Q: What does r²SCAN give for Co substituting for Hf in Hf2S (P63/mmc) (1 in 16)?
A: The ΔE_sub is 1.70 eV.

Task: estimate the r²SCAN result for the (110) surface of HfTi4C2N3 (I4mm) (4.3 Å film).
Answer: density of electronic states g(E) within roughly 0.2 eV on either side of the Fermi level 0.389 states/eV per atom